[SevenNet-l3i5 (machine-learned potential)] Ba2BiO6Ta (#87): ΔHf = -2.54 eV atom⁻¹
[DFT (PBEsol)] GeSiW (#107): ΔHf = -0.21 eV atom⁻¹
[DFT (r2SCAN)] Ge2HfSi2Ti (#5): ΔHf = -0.42 eV atom⁻¹
[DFT (r2SCAN)] Cu3LiNi3Sn (#38): ΔHf = -0.02 eV atom⁻¹
[DFT (PBEsol)] CoHfSi (#216): ΔHf = -0.63 eV atom⁻¹
[vdW-DF-cx] N3Ti2Zr (#164), P3m1 order with 17% unlike pairs: ΔHf = -2.20 eV atom⁻¹
[rSCAN] RuSi4Ti (#166) (remark: doubtful: it includes the strain energy of another functional's geometry): ΔHf = -0.33 eV atom⁻¹
[PBE+D3(BJ)] Ag2In2SeTe3 (#6), Pm order with 58% unlike pairs (remark: doubtful: it includes the strain energy of another functional's geometry): ΔHf = -0.19 eV atom⁻¹
[DFT (PBE)] bismuth iron oxide (BiFeO3) (#99) (remark: not the ground state): ΔHf = -1.19 eV atom⁻¹
[SevenNet-l3i5 (machine-learned potential)] Cd2S3Sn2Te (#47): ΔHf = -0.39 eV atom⁻¹
[DFT (LDA)] TiTaSiGe (Pmn21) (remark: doubtful: it includes the strain energy of another functional's geometry): ΔHf = -0.38 eV atom⁻¹
[MACE-MPA-0 (machine-learned potential)] AsNbSr2Te6 (#164): ΔHf = -0.64 eV atom⁻¹
[DFT (PBE)] O6Si2Zr (#5) (remark: doubtful: it includes the strain energy of another functional's geometry): ΔHf = -2.87 eV atom⁻¹
[DFT (PBE)] AlMg2O6Ta (#225) (remark: doubtful: it includes the strain energy of another functional's geometry): ΔHf = -2.42 eV atom⁻¹
[PET-OMAD-S (machine-learned potential)] Al7NbRh3W (#149): ΔHf = -0.40 eV atom⁻¹
[WC] KNb2O6Y (#123) (remark: doubtful: it includes the strain energy of another functional's geometry): ΔHf = -2.79 eV atom⁻¹